CSnTiV (No. 164)
functional: r²SCAN
heat of formation: -0.59 eV atom⁻¹

Br3Cu2 (No. 9)
functional: r2SCAN+rVV10
heat of formation: -0.39 eV atom⁻¹

CaGaNi (No. 62)
functional: r²SCAN
heat of formation: -0.42 eV atom⁻¹

OSc2Se2 (No. 72)
functional: r²SCAN
heat of formation: -2.48 eV atom⁻¹